According to r²SCAN, Rb2Sr2(CO3)3 [I213] has an average on-site force constant of Rb of 43 N/m, an average on-site force constant of Sr of 112 N/m, an average on-site force constant of C of 891 N/m and an average on-site force constant of O of 374 N/m.
At the r²SCAN level, CuTaF6 [R-3] shows a first moment of the normalized copper partial phonon density of states of 111 1/cm, a first moment of the normalized tantalum partial phonon density of states of 170 1/cm and a first moment of the normalized fluorine partial phonon density of states of 292 1/cm.
At the r²SCAN level, NaTlS<sub>2</sub> [R-3m] shows a vib. free energy (50 K) of 27 meV/atom, a vib. free energy (100 K) of 22 meV/atom, a vib. free energy (200 K) of 0.0 meV/atom, a vib. free energy (298 K) of -33 meV/atom, a vib. free energy (600 K) of -177 meV/atom and a vib. free energy (1000 K) of -429 meV/atom.
At the r2SCAN+rVV10 level, Ba3BAsS7 [Pnma] (at 300 K) shows an intragrain lattice thermal conductivity along a for a grain size of 100 nm of 0.42 W/m·K, a lattice thermal conductivity along the b axis within a single 100 nm grain of 0.61 W/m·K and a κ<sub>L</sub> ∥ c (within one 100 nm grain) of 0.43 W/m·K.
According to r2SCAN with spin–orbit coupling, RuBi4I2 [I4/m] (remark: The undoped crystal's own electrons and holes change the coefficient by 10 μV/K or more up to 10¹⁹ per cm³ at 600 K and up to 10²⁰ at 900 K, and the second set's often at heavier doping and lower temperature too. Those values, of which some even have their sign reversed, hang on the gap, and on giving electrons and holes the same relaxation time. r2SCAN usually makes a gap too narrow. HSE06 gives these bands a gap of 0.83 eV) has an intrinsic carrier concentration n<sub>i</sub> at T = 600 K of 9.3e+17 cm⁻³ and an intrinsic carrier concentration n<sub>i</sub> at T = 900 K of 1.2e+19 cm⁻³.
According to r²SCAN, Ba<sub>2</sub>YCu<sub>5</sub>S<sub>6</sub> [C2/m] has a wavenumber ν̃ of the most intense IR line of 195 1/cm, an intensity of the strongest IR band of 1069 km/mol, a total IR intensity of 3822 km/mol and a highest infrared-active longitudinal optical mode frequency of 386 1/cm.
At the r2SCAN+rVV10 level, BaSrMgAs<sub>2</sub> [Cmc2<sub>1</sub>] shows a one-dimensional rms displacement of Ba atoms at 0 K of 0.042 Å, a one-dimensional rms displacement of Sr atoms at 0 K of 0.044 Å, a one-dimensional rms displacement of Mg atoms at 0 K of 0.059 Å and a one-dimensional rms displacement of As atoms at 0 K of 0.044 Å.
At the r²SCAN level, CuAu-ordered CuInS2 [P-4m2] shows an average on-site force constant of Cu of 55 N/m, an average on-site force constant of In of 154 N/m and an average on-site force constant of S of 142 N/m.
At the r2SCAN with spin–orbit coupling level, holes in MgBe<sub>2</sub>N<sub>2</sub> [P-3m1] shows a 300 K Seebeck coefficient when doped to 1e+18 carriers per cubic centimeter of 606 μV/K, a 300 K Seebeck coefficient when doped to 1e+19 carriers per cubic centimeter of 408 μV/K, a 300 K Seebeck coefficient when doped to 1e+20 carriers per cubic centimeter of 217 μV/K and a 300 K Seebeck coefficient when doped to 1e+21 carriers per cubic centimeter of 67 μV/K.
At the r2SCAN+rVV10 level, MgSnAsP [Cc] (temp. 600 K) shows a third- to second-order force ratio F<sub>3</sub>/F<sub>2</sub> in percent at classical thermal displacements of 25, a four-phonon share of heat-carrying phonon scattering in per cent of 16 and a percentage contribution of tunneling to thermal conductivity of 2.
According to HSE06 with spin–orbit coupling, holes in Y6SeO12 [R-3] has a 900 K Seebeck coefficient when doped to 1e+18 carriers per cubic centimeter of 852 μV/K, a 900 K Seebeck coefficient when doped to 1e+19 carriers per cubic centimeter of 654 μV/K, a 900 K Seebeck coefficient when doped to 1e+20 carriers per cubic centimeter of 456 μV/K and a 900 K Seebeck coefficient when doped to 1e+21 carriers per cubic centimeter of 257 μV/K.
According to r2SCAN+rVV10, HfGe<sub>2</sub>F<sub>8</sub> [C2/m] (remark: without LO-TO splitting) has a highest phonon wavenumber at q = 0 (without LO–TO splitting) of 600 1/cm.
At the r2SCAN with spin–orbit coupling level, holes in Rb<sub>3</sub>ScF<sub>6</sub> [Fm-3m] (remark: The holes are so heavy that they may hop rather than move in bands, which the calculation assumes) shows a 600 K Seebeck coefficient when doped to 1e+18 carriers per cubic centimeter of 936 μV/K, a 600 K Seebeck coefficient when doped to 1e+19 carriers per cubic centimeter of 738 μV/K, a 600 K Seebeck coefficient when doped to 1e+20 carriers per cubic centimeter of 539 μV/K and a 600 K Seebeck coefficient when doped to 1e+21 carriers per cubic centimeter of 342 μV/K.
At the r2SCAN+U level, Mn<sub>2</sub>SiF<sub>8</sub> [C2/m] (remark: has imaginary modes; without LO-TO splitting) shows a highest phonon wavenumber at q = 0 (without LO–TO splitting) of 802 1/cm.
At the r2SCAN with spin–orbit coupling level, MgNi<sub>2</sub>H<sub>3</sub> [Cmce] (remark: The undoped crystal's own electrons and holes change the coefficient by 10 μV/K or more up to 10²⁰ per cm³ at 300 K, up to 10²¹ at 600 K and up to 10²¹ at 900 K, and the second set's often at heavier doping and lower temperature too. Those values hang on the overlap, and on giving electrons and holes the same relaxation time. r2SCAN can close a real gap) shows a 300 K thermoelectric power (TEP) without doping of 0 μV/K, a 600 K thermoelectric power (TEP) without doping of 2 μV/K and a 900 K thermoelectric power (TEP) without doping of 2 μV/K.
At the r2SCAN with spin–orbit coupling level, holes in orthorhombic LiMgN shows a peak τ-scaled power factor σS²/τ at 300 K of 31 ×10¹⁰ W/(m K² s), a peak τ-scaled power factor σS²/τ at 600 K of 70 ×10¹⁰ W/(m K² s) and a peak τ-scaled power factor σS²/τ at 900 K of 96 ×10¹⁰ W/(m K² s).
At the r²SCAN level, LaRhIn [P-62m] shows a linear thermal expansion coefficient α<sub>a</sub> at 300 K of 16.0 ppm/K, an α<sub>b</sub> (300 K) of 16.0 ppm/K and an α<sub>c</sub>(300 K) of 10.6 ppm/K.
According to r2SCAN+rVV10, Pb<sub>2</sub>GeI<sub>6</sub> [R-3m] (remark: has imaginary modes; without LO-TO splitting) has a highest phonon wavenumber at q = 0 (without LO–TO splitting) of 164 1/cm.
According to GGA-PBEsol, Mg3Co2Ga7 [C2/c] has a plasma frequency of 3.2 eV, a v<sub>F</sub>,rms of 0.41 ×10⁶ m/s, a ħω_ln of 16 meV, an Allen–Dynes root-mean-square phonon frequency ω<sub>2</sub> of 19 meV, an EPC constant λ × second moment of the phonon energy ⟨ω²⟩ of 120 meV² and a phonon energy at which the cumulative electron-phonon coupling λ(ω) reaches half its total of 16 meV.
At the r2SCAN+rVV10 level, K3BiTe3 [P213] (at 300 K) shows a frequency ω at which the normalized cumulative κ<sub>L</sub> reaches 50% of 18 1/cm and a frequency ω at which the normalized cumulative κ<sub>L</sub> reaches 90% of 41 1/cm.
According to r²SCAN, Sc3SiS2 [Immm] has a plasma frequency of 4.2 eV, a v<sub>F</sub>,rms of 0.66 ×10⁶ m/s, a sum of the spin-up and spin-down DOS at the Fermi energy of 0.29 per eV per atom, a λ<sub>ep</sub> of 0.23, a transport electron-phonon coupling constant of 0.28 and a phonon energy at which the cumulative transport electron-phonon coupling reaches half its total of 27 meV.
According to r²SCAN, Ba<sub>2</sub>GeN<sub>2</sub> [Cmce] has a one-dimensional rms displacement of Ba atoms at 0 K of 0.040 Å, a one-dimensional rms displacement of Ge atoms at 0 K of 0.045 Å and a one-dimensional rms displacement of N atoms at 0 K of 0.069 Å.
According to r2SCAN+rVV10 and r2SCAN, Sr4Se3S [R-3m] has a Fröhlich polaron constant α of conduction electrons of 1.71, an E<sub>b</sub> (electron polaron) of 49 meV, a polaron mass for electrons of 0.56 m_e, a Fröhlich polaron coupling constant for holes of 2.16, a hole polaron stabilization energy of 63 meV and a hole-polaron mass m<sub>pol</sub> of 1.1 m_e.
At the r2SCAN+U level, Mg<sub>31</sub>NiO<sub>32</sub> [Pm-3m] shows a vib. free energy (50 K) of 74 meV/atom, a vib. free energy (100 K) of 74 meV/atom, a vib. free energy (200 K) of 70 meV/atom, a vib. free energy (298 K) of 59 meV/atom, a vib. free energy (600 K) of -8 meV/atom and a vib. free energy (1000 K) of -152 meV/atom.